{"formula": "CaAg₂GeSe₄", "sg": "#121", "xc": "r2SCAN", "enthalpy of formation [eV atom⁻¹]": -0.70}
{"formula": "Au₃Ti₆N₄", "sg": "#156", "xc": "r2SCAN", "enthalpy of formation [eV atom⁻¹]": -1.34}
{"formula": "Cu₂ZnSnSe₂S₂", "sg": "#42", "xc": "r2SCAN", "enthalpy of formation [eV atom⁻¹]": -0.52}
{"formula": "Ag₁₁As", "sg": "#12", "case": "nonmagnetic calculation", "xc": "r2SCAN", "enthalpy of formation [eV atom⁻¹]": 0.04}
{"formula": "YThAsO2", "sg": "C2/m", "xc": "r2SCAN+rVV10", "enthalpy of formation [eV atom⁻¹]": -3.16}
{"formula": "delafossite copper tantalum nitride", "xc": "r2SCAN", "enthalpy of formation [eV atom⁻¹]": -0.70}
{"formula": "KSn₂Ge₃", "sg": "#38", "xc": "r2SCAN", "enthalpy of formation [eV atom⁻¹]": -0.08}
{"formula": "Nb7Pd14PtAu5", "sg": "Cm", "xc": "r2SCAN", "enthalpy of formation [eV atom⁻¹]": -0.34}